Simulation summary

DFT (r2SCAN) run on GaAu3Sc4 in R-3m finished: L* (CIELAB colour) = 70, redness (a*) = 0.00, colour coordinate b* = -2, C*ab = 2
DFT (r2SCAN) run on BaLaAu4 in I-4m2 finished: L* (CIELAB colour) = 76, redness (a*) = -2, colour coordinate b* = 5, C*ab = 5
DFT (r2SCAN) run on La3Rh4In7 in C2/m finished: L* (CIELAB colour) = 80, redness (a*) = 0.00, colour coordinate b* = 6, C*ab = 6
DFT (r2SCAN) run on AlPt2TiCa in I-4m2 finished: L* (CIELAB colour) = 76, redness (a*) = -2, colour coordinate b* = 0.00, C*ab = 2
DFT (r2SCAN) run on Ni4HfSc2Ge4 in Immm finished: L* (CIELAB colour) = 76, redness (a*) = -2, colour coordinate b* = 4, C*ab = 4
DFT (r2SCAN) run on D022 hafnium trialuminide finished: L* (CIELAB colour) = 78, redness (a*) = -3, colour coordinate b* = -4, C*ab = 5
DFT (r2SCAN) run on LaCr2Al20 in Fd-3m finished: L* (CIELAB colour) = 87, redness (a*) = 0.00, colour coordinate b* = 5, C*ab = 5
DFT (r2SCAN) run on AgNi3La2Ge4 in P-4m2 finished: L* (CIELAB colour) = 73, redness (a*) = -2, colour coordinate b* = 4, C*ab = 5
DFT (r2SCAN) run on SnPdPt2 in P4/mmm finished: L* (CIELAB colour) = 84, redness (a*) = 2, colour coordinate b* = 2, C*ab = 3
DFT (r2SCAN) run on Al3AuCo2Zr3 in P-62m finished: L* (CIELAB colour) = 81, redness (a*) = 0.00, colour coordinate b* = 2, C*ab = 2
DFT (r2SCAN) run on In2LaS4 in Cmcm finished: L* (CIELAB colour) = 50, redness (a*) = 0.00, colour coordinate b* = -13, C*ab = 13
r²SCAN+U run on VO2Te in C2/m finished: L* (CIELAB colour) = 81, redness (a*) = 0.00, colour coordinate b* = 1, C*ab = 1
DFT (r2SCAN) run on AlIn4Mg15 in P4/mmm finished: L* (CIELAB colour) = 92, redness (a*) = 1, colour coordinate b* = -1, C*ab = 2
DFT (r2SCAN) run on Nb5Pt4Au in P4/mmm finished: L* (CIELAB colour) = 83, redness (a*) = 0.00, colour coordinate b* = 6, C*ab = 6
DFT (r2SCAN) run on Fe2BaH6 in P6/mmm finished: L* (CIELAB colour) = 56, redness (a*) = -2, colour coordinate b* = 4, C*ab = 5
DFT (r2SCAN) run on Au8In in I4/mmm finished: L* (CIELAB colour) = 84, redness (a*) = 11, colour coordinate b* = 16, C*ab = 20
DFT (r2SCAN) run on Ni2Mg2La in C2/m finished: L* (CIELAB colour) = 80, redness (a*) = 1, colour coordinate b* = 3, C*ab = 3
DFT (r2SCAN) run on SnGaSr in P3m1 finished: L* (CIELAB colour) = 73, redness (a*) = 7, colour coordinate b* = 5, C*ab = 8
DFT (r2SCAN) run on AuRhLa2C in P4/mmm finished: L* (CIELAB colour) = 79, redness (a*) = -4, colour coordinate b* = 8, C*ab = 8
DFT (r2SCAN) run on ZnZr5As3 in P63/mcm finished: L* (CIELAB colour) = 79, redness (a*) = -1, colour coordinate b* = 10, C*ab = 10
DFT (r2SCAN) run on InAuMg in P-62m finished: L* (CIELAB colour) = 85, redness (a*) = 0.00, colour coordinate b* = -4, C*ab = 4
r²SCAN+rVV10 run on La4SiAs2Se in P2/m finished: L* (CIELAB colour) = 61, redness (a*) = 3, colour coordinate b* = -3, C*ab = 4
DFT (r2SCAN) run on SnHf2Sb3 in P-4m2 finished: L* (CIELAB colour) = 77, redness (a*) = -3, colour coordinate b* = 1, C*ab = 3
DFT (r2SCAN) run on SnIrHf6 in R-3 finished: L* (CIELAB colour) = 79, redness (a*) = -2, colour coordinate b* = 6, C*ab = 6